Simulation summary

Formula	Symmetry	System	Theory	Remark	Result
HfSn₂GeO₈	Immm	-	r2SCAN	-	mean electron mass 0.29 electron masses
TiReS₂Te₂	P3m1	-	rVV10	-	volume 23.1 Å³ per atom
Cs2NaAlBr6	Fm-3m	-	PET-MAD-S 1.6 (machine-learned potential)	-	bulk modulus 19 GPa
ordered Ga₀.₂Al₀.₈N	Imm2	uniaxial strain ∥ [100]: +1%	r2SCAN	-	volume 10.7 Å³ per atom
gallium niobate	I4̄	fixed GaVO₄ cell	r2SCAN	-	lowest optical phonon at the zone centre (negative if imaginary) 102.4 cm⁻¹; mean electronic relative permittivity 2.692; long-wavelength refractive index (mean over directions) 1.641; birefringence (extraordinary less ordinary index) 0.008
Ga₄P₂BiSb	P4̄m2	-	PET-OMAD-S (machine-learned potential)	-	energy of formation -0.14 eV per atom
NbMnRuIr	F4̄3m	-	PBEsol	-	elastic Debye temperature 376.2 K
zinc telluride	P6₄22	shear strain of +4.5% between the [0001] and [11̄00] directions	PBEsol	-	energy relative to the unstrained cell 4.975 meV/atom; shear stress 1.407 GPa
ZnBe₄S₂Se₃	Imm2	-	TASK	-	mean electron mass 0.44 electron masses
InAl₃P₃Sb	R3m	-	r²SCAN+D4+SOC	-	mean electron mass 0.34 electron masses
ZrTa₃B₄	Pmm2	-	optB86b-vdW	-	density of states within about 0.2 eV of the Fermi level 0.231 states/eV per atom
Cu₂GeSSe₂	Cmc2₁	-	HSE06	-	computed band gap 1.12 eV
AuSi	Immm	fixed CuSi cell	PBEsol	-	computed band gap 0.00 eV
Na₂YInO₄	P2/m	-	r²SCAN+D3(BJ)	-	static permittivity 11.5
Cs₂AlH₅	P4/mmm	-	PBEsol+D3(BJ)	-	elastic constant C13 12.81 GPa; elastic constant C33 63.21 GPa; elastic constant C44 25.92 GPa; Poisson's ratio (Hill average) 0.185; longitudinal speed of sound in a polycrystal 3.715 km/s; transverse speed of sound in a polycrystal 2.309 km/s
Hf2CSb	P63/mmc	-	WC	doubtful: it includes the strain energy of another functional's geometry	energy of formation -0.84 eV per atom